First-principles data

crystal  symmetry  theory  remark  result
La4C7  P21/c  r2SCAN  -  bulk over shear modulus 2.36; longitudinal sound speed 5.25 km/s; transverse sound speed 2.73 km/s; mean sound speed 3.06 km/s; Debye temperature 350 K; minimum lattice thermal conductivity 0.88 W/(m K)
CeCrSbO6  P-31c  r²SCAN+U  -  calculated least direct gap 1.09 eV; calculated band gap with spin-orbit coupling 1.00 eV
Pm2(CN2)S2  C2/m  HSE06  4f levels left out  calculated least direct gap 3.79 eV
low-temperature argyrodite Li6AsS5I  -  r2SCAN  -  bulk over shear modulus 1.77; longitudinal sound speed 4.40 km/s; transverse sound speed 2.50 km/s; mean sound speed 2.78 km/s; Debye temperature 301 K; minimum lattice thermal conductivity 0.69 W/(m K)
Ba2Te3  P-1  r²SCAN+rVV10  -  elastic constant (C24) 9.5 GPa; elastic constant (C25) -1.4 GPa; elastic constant (C26) -1.9 GPa; elastic constant (C34) 2.0 GPa; elastic constant (C35) 6.1 GPa; elastic constant (C36) 8.0 GPa
YSiTe3  P-31m  r²SCAN+rVV10  -  bulk modulus 23 GPa
HfTiMnFe  F-43m  r²SCAN + SOC  -  spin magnetisation 0.52 T
SrCaF4  R-3m  r2SCAN  -  quadrupole coupling size (Ca) 0.323 MHz; highest NQR line (Ca) 0.069 MHz